Simulation summary

With r²SCAN, we obtain for V$_{2}$NiPd$_{9}$ (P4/mmm, #123) a ρλ product along the least favorable axis of 21.4 ×10⁻¹⁶ Ω m².